{"compound": "B1-phase GaN with Zn occupying 25% and W occupying 8.33% of cation sites", "system": "zero pressure, one Ga32Zn12W4N48 SQS", "method": "HSE06 on r²SCAN+rVV10 geometries", "remark": "the same calculation in r2SCAN+rVV10 missed its lab check", "energy referenced to the wurtzite polymorph [meV per formula unit]": 664.5}
{"compound": "zinc and zirconium co-doped zinc blende Al0.75Sc0.25N, 4.17 at.% Zn and 4.17 at.% Zr on the cation sublattice", "system": "zero pressure, one Al32Sc12Zr2Zn2N48 SQS", "method": "r²SCAN", "remark": "not checked against measurements", "energy referenced to the wurtzite polymorph [meV per formula unit]": 107.1}
{"compound": "(Ca, Sn) co-doped layered hexagonal GaN with 25% Ca and 25% Sn on the cation sites, layers held flat", "system": "zero pressure, one Ga24Ca12Sn12N48 SQS", "method": "LDA", "remark": "not checked against measurements", "energy referenced to the wurtzite polymorph [meV per formula unit]": 212.9}
{"compound": "Fe-substituted AlN in the layered hexagonal phase, kept flat, with Fe at 16.7% cation-site occupancy", "system": "zero pressure, one Al40Fe8N48 SQS", "method": "GGA-PBEsol", "remark": "not checked against measurements; an electronic state is unsure; a structure wasn't relaxed in its final electronic state", "energy referenced to the wurtzite polymorph [meV per formula unit]": 109.0}
{"compound": "layered hexagonal (held flat) Al0.67Sc0.33N with Zn on 4.17% of the cation sites and Hf on 4.17% of the cation sites", "system": "stress-free, one quasi-random Al28Sc16Hf2Zn2N48 cell", "method": "r²SCAN+rVV10", "remark": "not checked against measurements", "energy referenced to the wurtzite polymorph [meV per formula unit]": 55.6}
{"compound": "magnesium and zirconium co-doped zinc blende AlN, 25 at.% Mg and 25 at.% Zr on the cation sublattice", "system": "zero pressure, one Al24Mg12Zr12N48 SQS", "method": "HSE06 on r²SCAN+rVV10 geometries", "remark": "not checked against measurements", "energy referenced to the wurtzite polymorph [meV per formula unit]": 40.3}
{"compound": "rock salt AlN with In on 16.7% of the cation sites and Gd on 16.7% of the cation sites", "system": "stress-free, one quasi-random Al32In8Gd8N48 cell", "method": "GGA-PBEsol", "remark": "the same calculation in r2SCAN+rVV10 missed its lab check", "energy referenced to the wurtzite polymorph [meV per formula unit]": 340.4}
{"compound": "AlN:Ti,C (rock salt, Ti cation fraction 8.33%, C anion fraction 8.33%)", "system": "zero pressure, one Al44Ti4C4N44 SQS", "method": "r²SCAN", "remark": "the same calculation in r2SCAN+rVV10 missed its lab check", "energy referenced to the wurtzite polymorph [meV per formula unit]": 293.4}